Simulation summary

## Y2FeGa6 in Fm-3m, (111) surface, 19.8 Å film
PBEsol+DMFT results
maximum long-time d-shell magnetic moment in the paramagnetic phase: 1.375 μ_B
max. d-shell μ_inst: 2.081 μ_B
quasiparticle mass enhancement: 2.052

## RuLaMg in P-62m, (10-10) surface, 18.8 Å slab
HSE06 results
electronic density of states near the Fermi level (within about 0.2 eV): 0.357 states/eV per atom

## InRbP in C2/m, (010) surface, 4.2 Å slab
MACE-MPA-0 (machine-learned potential) results
surface energy γ: 0.35 J/m^2

## Cu4YP2 in P42/mnm, neutral antisite Cu on the Y sublattice, 28-atom host supercell
r²SCAN+SOC results
electronic density of states near the Fermi level (within about 0.4 eV): 0.228 states/eV per atom

## NaAlI4 (sodium aluminum iodide) in I-4, (100) surface, 17.8 Å slab
PBEsol results
electron affinity: 2.73 eV

## Al3Co3NbTa in P4mm, Au dopant on a Co site (next to 4 Al, 4 Co and 4 Ta), 1 out of 12
PBEsol+DMFT results
maximum long-time d-shell magnetic moment in the paramagnetic phase: 0.495 μ_B
max. d-shell μ_inst: 1.757 μ_B

## LaCN2F in Cmcm, (100) surface, 3.8 Å slab
PBEsol results
surface energy γ: 0.42 J/m^2

## Sn2Ni9Sb in I4/mmm, neutral Sn-site vacancy, 48-atom host supercell
PBEsol results
electronic density of states near the Fermi level (within about 0.4 eV): 1.035 states/eV per atom

## Al3AgTa2 in P63/mmc, (10-10) surface, 13.4 Å slab
PBEsol results
work function: 4.31 eV

## SnCsSe3 in P-1, (100) surface, 5.9 Å slab
PBEsol results
E_vac − E_VBM: 4.79 eV

## FeZn6 in Fm-3m
PBEsol+DMFT results
maximum long-time d-shell magnetic moment in the paramagnetic phase: 0.479 μ_B
max. d-shell μ_inst: 1.729 μ_B

## GaInNb4B2 in P-6m2, Cd dopant on an In site, 1 out of 4
r²SCAN results
unit-cell parameter a: 3.223 Å
unit cell dimension c: 14.09 Å
mean distance between the dopant and its 12 nearest neighbours: 3.135 Å
lattice volume change on a per-atom basis: 0.034 %

## Mo3WNb in I4mm, (110) surface, 4.5 Å slab
PET-OMat-S (machine-learned potential) results
surface energy γ: 2.67 J/m^2

## ScGe (scandium monogermanide) in Pnma, (001) surface, 8.1 Å slab
HSE06 results
work function: 3.88 eV

## NiLaCa2Ba in P4/mmm, neutral antisite Ca on the La sublattice, 30-atom host supercell
vdW-DF2 results
electronic density of states near the Fermi level (within about 0.4 eV): 1.018 states/eV per atom

## Sc2Y2La in P4/mbm
PBEsol results
bulk modulus: 41 GPa

## Hf2S3Te in Pm
HISS+SOC results
calculated direct gap Eg,dir: 0.852 eV

## CaScPt2Ga2 in P-3m1
HSE06 results
electronic density of states near the Fermi level (within about 0.4 eV): 0.462 states/eV per atom

## Ag4Cd2Si2SeSTe6 in P1
PET-OMAD-S (machine-learned potential) results
bulk modulus: 47 GPa

## AlPdGd in P-62m
r²SCAN results
electronic density of states near the Fermi level (within about 0.2 eV): 0.608 states/eV per atom
spin polarisation near the Fermi level: 7.02 %
maximum local spin moment: 6.884 μ_B

## CaMg5As4 in P-3m1, (11-20) surface, 6.4 Å film
SG4 results
electron affinity: 3.83 eV

## GaFrS2 in C2/c, (001) surface, 10.9 Å slab
HSE06 results
surface energy γ: 0.37 J/m^2

## GaIr2YSi in P4/nmm, (100) surface, 4.1 Å slab
PBEsol results
work function: 4.23 eV

## cubic FeCsF3, neutral H at an interstitial site, 35-atom host supercell
r²SCAN results
spin polarisation near the Fermi level: -100 %
net spin magnetisation per cell: 29 μ_B
maximum local spin moment: 3.590 μ_B

## SnAg2Se3 in Fdd2, neutral Ag-site vacancy (site 3 of 3), 24-atom host supercell
HSE06 results
calculated largest spacing between adjacent energy levels near the Fermi level: 0.422 eV
calculated E_gap (HOMO-LUMO): 0.000 eV
experiment: undoped SnAg2Se3 (phase not stated): band gap 0.81 eV (293 K, photoelectric measurements)

## CuAl3 in R-3m, (11-20) surface, 4.2 Å film
PBEsol results
surface energy γ: 1.26 J/m^2

## kesterite Cu2ZnSnSe4 in I-4, Cr substituting for Cu (site 1 of 2), 1 in 8
HSE06 results
calculated largest spacing between adjacent energy levels near the Fermi level: 0.251 eV
calculated E_gap (HOMO-LUMO): 0.161 eV
net spin magnetisation per cell: 5 μ_B
maximum local spin moment: 4.057 μ_B
experiment: undoped Cu2ZnSnSe4 (tetragonal, I-4): band gap 1.0 eV

## Mg5HfAg4 in P4/mmm
PET-OMAD-S (machine-learned potential) results
lowest zone-center optical phonon frequency (negative if imaginary): 48.29 cm⁻¹

## Mo4Zr4SiGe3 in Pm
PBEsol results
calculated bandgap: 0.00 eV

## CuPt2Co4 in R-3m, (11-20) surface, 6.5 Å slab
optB88-vdW results
remark: doubtful: it includes the strain energy of another functional's geometry
surface energy γ: 2.35 J/m^2

## L12 Mg3In in Pm-3m
r²SCAN results
electronic density of states near the Fermi level (within about 0.4 eV): 0.362 states/eV per atom

## RbSrSb in P4/nmm, (100) surface, 8.4 Å film
HSEsol results
electron affinity: 2.47 eV